1. ScTiN2 (space group P4/mmm): PBEsol electronic DOS g(E_F) 0.282 states/eV per atom, mean carrier speed at the Fermi energy 6.626 10⁵ m/s, polycrystalline shear modulus in the Voigt-Reuss-Hill approximation 191.1 GPa, Young's modulus (Voigt–Reuss–Hill average) 458.3 GPa, elastic constant C11 497.4 GPa, elastic constant C12 145.3 GPa